Density: calculated and measured

hcp Sr (P63/mmc): calculated: PBEsol 2.78 g/cm³; r2SCAN 2.55 g/cm³; PBE 2.633 g/cm³ | measured: 2.55 g/cm³ (hcp, 521 K, X-ray); 2.543 g/cm³ (hcp, 688 K)
Tl2ZrCl6 (Fm-3m): calculated: PBE 4.34 g/cm³ | measured: 4.65 g/cm³
NdFeO3 (Pnma): calculated: r2SCAN+U 6.9 g/cm³; r2SCAN+U+rVV10 6.96 g/cm³; HSE06 6.95 g/cm³; r2SCANh 6.97 g/cm³; r2SCAN 6.94 g/cm³ | measured: 7.007 g/cm³ (perovskite, from unit-cell volume); 7.01 g/cm³ (orthorhombic); 6.97 g/cm³ (orthorhombic perovskite, X-ray density); 6.96 g/cm³ (single crystal, X-ray density, X-ray diffraction)
CsC10 (Im-3): calculated: r2SCAN 3.02 g/cm³ | measured: 3.08 g/cm³ (bcc, powder, X-ray Rietveld refinement)
NbNiP2 (Pnma): calculated: r2SCAN 6.46 g/cm³; PBE 6.4 g/cm³ | measured: 6.25 g/cm³ (orthorhombic, directly measured density)
patronite VS4 (C2/c): calculated: r2SCAN+D3(BJ) 2.884 g/cm³; r2SCAN 2.62 g/cm³; r2SCAN+rVV10 2.83 g/cm³; r2SCAN+D4 2.79 g/cm³ | measured: 2.83 g/cm³ (patronite, calculated from X-ray cell); 2.8 g/cm³ (monoclinic); 2.82 g/cm³ (patronite)
Co2C (Pnnm): calculated: r2SCAN 7.98 g/cm³; PBEsol 8.179 g/cm³; LDA 8.335 g/cm³; PBE 7.896 g/cm³ | measured: 7.67 g/cm³ (X-ray density); 7.76 g/cm³; 7.651 g/cm³ (X-ray)
brookite (TiO2): calculated: PBE 4.017 g/cm³; HSE06 4.16 g/cm³; HSE06+D3 4.25 g/cm³; r2SCAN 4.12 g/cm³; PBEsol 4.145 g/cm³ | measured: 4.14 g/cm³ (brookite, specific gravity of mineral)
Pd4S (P-421c): calculated: revTPSS 10.51 g/cm³; LDA 10.77 g/cm³; r2SCAN 10.2 g/cm³; r2SCAN+rVV10 10.35 g/cm³; PBE 10.01 g/cm³ | measured: 10.27 g/cm³ (single crystal, 298 K)
BiSI (Pnma): calculated: HSE06+D3 7.11 g/cm³; r2SCAN+rVV10 5.96 g/cm³; rev-vdW-DF2 5.99 g/cm³; PBE 5.8 g/cm³ | measured: 6.75 g/cm³ (paraelectric phase I, X-ray density); 6.6 g/cm³ (paraelectric phase I); 6.87 g/cm³ (298 K, X-ray)
rock-salt AgF (Fm-3m): calculated: r2SCAN 7.07 g/cm³; HSE06 6.74 g/cm³; LDA 7.668 g/cm³; PBE 6.683 g/cm³; PBEsol 7.248 g/cm³ | measured: 7.076 g/cm³ (293 K)
DyAgTe2 (P-421m): calculated: HSEsol 7.66 g/cm³; r2SCAN 7.35 g/cm³; r2SCAN+rVV10 7.52 g/cm³; HSE06 7.34 g/cm³; PBEsol 7.682 g/cm³ | measured: 7.5 g/cm³ (tetragonal, AgGdTe2 type, X-ray)
B1 RbF: calculated: PBEsol 3.932 g/cm³; r2SCAN+U+rVV10 3.98 g/cm³; PBE 3.666 g/cm³; PBE0 3.77 g/cm³; HSE06 3.77 g/cm³ | measured: 3.8665 g/cm³ (NaCl structure); 3.843 g/cm³ (rock salt, polycrystal); 3.86 g/cm³ (halite type); 3.74 g/cm³ (rock-salt)
spinel CuGa2O4 (Fd-3m): calculated: PBE 5.892 g/cm³; PBEsol 6.131 g/cm³; r2SCAN 6.156 g/cm³ | measured: 6.17 g/cm³ (spinel, X-ray density)
FeSi-type RuSi (P213): calculated: HSE06 8.35 g/cm³; PBE 8.079 g/cm³; PBE0 8.35 g/cm³; LDA 8.456 g/cm³; PBEsol 8.314 g/cm³ | measured: 8.25 g/cm³ (FeSi type); 8.3 g/cm³ (cubic, T^4)
Ba4OCl6 (P63mc): calculated: r2SCAN 3.91 g/cm³; r2SCAN+rVV10 4.01 g/cm³; HSE06 3.89 g/cm³ | measured: 3.98 g/cm³ (single crystal, directly measured density, direct density measurement); 4.01 g/cm³ (single crystal, X-ray density, X-ray diffraction)